Calculated properties

Task: estimate the DFT (r2SCAN) result for Cu3Sn in P63/mmc.
Answer: density of states within about 0.4 eV of the Fermi level 0.274 states/eV per atom